Calculated properties

Formula; System; Theory; Remark; Shortest edge of the pseudocubic cell [Å]; Middle edge of the pseudocubic cell [Å]; Longest edge of the pseudocubic cell [Å]
tetragonal (P42/nmc) Hf0.5Zr0.5O2 with Pb on 3.12% of the cation sites and compensating vacancies on 1.56% of the O sites; stress-free, one quasi-random Zr16Hf15PbO63 cell; r2SCAN meta-GGA; "not checked against measurements; the tetragonal cell has distorted in this method"; 5.097; 5.108; 5.227